DFT results

* YSc2AlN4 in I4/mmm: DFT-PBEsol VRH shear modulus G 140.6 GPa, Young's modulus (Voigt–Reuss–Hill average) 342.1 GPa, C11 355.0 GPa, C12 91.86 GPa, C13 123.9 GPa
* InTe in P63/mmc: DFT (r2SCAN) (remark: doubtful: it includes the strain energy of another functional's geometry) relative energy E_rel (reference: R3m structure) 93.56 meV atom⁻¹